Computed values

an N dangling bond (backed by two Si) near the interface of Si3N4 on the polar faces of Al0.25Ga0.75N, 3.3 Å into the amorphous Si3N4 from interface 2, the N face, (000-1), of Al0.25Ga0.75N against Si3N4, total charge 0, reaction: N• + H2 → N-H + H
functional: r2SCAN
remark: one path at one site in one model; the released atom ends up bonded, not free; more than one step, with one saddle converged; not checked against measurements
ETS − E(DB⁰) − E(H2, gas): 0.97 eV

near-interface Si dangling bond with three C back-bonds at nitrided SiO2 on polar-face 4H-SiC, 0.7 Å into the 4H-SiC from interface 1, the Si face, (0001), of 4H-SiC against nitrided SiO2, total charge 0, reaction: Si• + H2 → Si-H + H
functional: r2SCAN+rVV10
remark: one path at one site in one model; a doubtful saddle; no saddle lies above both ends; the same calculation in HSE06 missed its lab check
ETS − E(DB⁰) − E(H2, gas): 0.64 eV